DFT results

monoclinic Bi2Br9Rb3 in P21/c; r2SCAN+rVV10; effective hole mass along a direction 5° from the a axis: 1.1 m0; hole mass along the b-axis: 2.9 m0; hole effective mass at 5° from the normal to the ab plane: 4.3 m0
triclinic C16H20CoMo6N6O22 in P-1; r2SCAN+rVV10; c-axis hole effective mass: 5.8 m0
triclinic Br6In2MgMn in P-1; r2SCAN+U+rVV10; effective mass of holes at an angle of 12° to [101]: 1.7 m0; effective mass of holes at an angle of 8° to [110]: 2.1 m0; effective mass of holes at an angle of 12° to [011]: 3.5 m0
monoclinic Cr3MgO13P3 in P21/m; r2SCAN+U; hole mass along the b-axis: 3.1 m0
hexagonal GaNd3NiSe7 in P63; r2SCAN meta-GGA; in-plane (ab) hole effective mass: 2.8 m0; c-axis hole effective mass: 3.9 m0
monoclinic Br3CsZn in C2/m; r2SCAN+rVV10; effective mass of holes at an angle of 5° to [10−1]: 0.81 m0; hole mass along the b-axis: 2.3 m0; hole effective mass at 31° from the normal to the ab plane: 6.9 m0
rhombohedral FeH6Pa in R-3m; r2SCAN meta-GGA; in-plane (ab) hole effective mass: 8.5 m0; c-axis hole effective mass: 8.3 m0
orthorhombic AuNpSrTe3 in Cmcm; r2SCAN+rVV10; hole mass along the b-axis: 0.47 m0; c-axis hole effective mass: 1.1 m0; a-axis hole mass m_h,a: 1.2 m0
trigonal As2KRbSn2 in P3m1; r2SCAN+rVV10; in-plane (ab) hole effective mass: 1.5 m0; c-axis hole effective mass: 0.16 m0
triclinic AgCdCl6 in P-1; r2SCAN+rVV10; hole effective mass at 19° from the normal to the ab plane: 4.1 m0; hole effective mass at 19° from the b axis: 8.0 m0
monoclinic H5O8P2Tl in C2/c; r2SCAN meta-GGA; c-axis hole effective mass: 4.6 m0; m_h* normal to the bc plane: 8.9 m0; hole mass along the b-axis: 16 m0
monoclinic CrSe3V in P21/m; r2SCAN meta-GGA; hole mass along the b-axis: 1.4 m0; effective hole mass along a direction 7° from the a axis: 1.6 m0; hole effective mass at 7° from the normal to the ab plane: 1.9 m0
rhombohedral Br8HgLi3Tl3 in R-3m; r2SCAN+rVV10; in-plane (ab) hole effective mass: 2.2 m0; c-axis hole effective mass: 0.33 m0
monoclinic Br5Cs3Rb2 in C2/m; r2SCAN+rVV10; hole effective mass at 20° from the normal to the ab plane: 4.2 m0; hole mass along the b-axis: 4.7 m0; effective mass of holes at an angle of 5° to [10−1]: 5.4 m0
triclinic Ag4F7Pd in P1; r2SCAN meta-GGA; effective hole mass along a direction 8° from the a axis: 6.5 m0; m_h at 18° to [001]: 10 m0; effective hole mass at 11 degrees from the direction perpendicular to the a–c plane: 25 m0
LiSr3AuO6 in R-3c; r2SCAN meta-GGA; in-plane (ab) hole effective mass: 3.1 m0; c-axis hole effective mass: 2.9 m0
Rb2UGeTe4 in P2/m; r2SCAN+rVV10; hole mass along the b-axis: 0.35 m0; m*_h (∥ [101]): 11 m0
monoclinic CaCuSe3Y in P21/m; r2SCAN meta-GGA; hole mass along the b-axis: 0.38 m0; hole effective mass at 19° from the normal to the bc plane: 12 m0; m_h at 19° to [001]: 37 m0
monoclinic O8P2ScSr in C2/m; r2SCAN meta-GGA; hole mass along the b-axis: 1.4 m0; a-axis hole mass m_h,a: 1.4 m0
CsAuThSe3 in Cmcm; r2SCAN+rVV10; a-axis hole mass m_h,a: 0.36 m0; c-axis hole effective mass: 1.4 m0; hole mass along the b-axis: 50 m0
Cs3Cr2Br9 in P63/mmc; r2SCAN+U+rVV10; in-plane (ab) hole effective mass: 3.0 m0; c-axis hole effective mass: 6.6 m0
trigonal KMoO8S2 in P-3; r2SCAN+U; in-plane (ab) hole effective mass: 21 m0; c-axis hole effective mass: 41 m0
orthorhombic AgLa2S5Y in Cmc21; r2SCAN meta-GGA; a-axis hole mass m_h,a: 0.38 m0; c-axis hole effective mass: 0.75 m0; hole mass along the b-axis: 4.3 m0
trigonal AgBi2CeLi2 in P-3m1; r2SCAN meta-GGA; in-plane (ab) hole effective mass: 0.84 m0; c-axis hole effective mass: 0.40 m0